First-principles data

| compound | space group | case | theory | near-Fermi-level density of states (DOS, window half-width ≈ 0.4 eV) [states/eV per atom] |
|---|---|---|---|---|
| MoSiC2 | P63mc | - | PW91 | 0.463 |
| orthorhombic titanium monosilicide | Cmmm, #65 | Ta_{Ti}, substituted fraction x = 1/16 | PBE | 0.582 |
| cubic CrNi2S4 | Fd-3m, #227 | - | PBEsol | 0.624 |
| monoclinic Nb4CN3 | Cm, #8 | V_{N}^0 (site 3 of 3), 24-site supercell | PBE | 0.354 |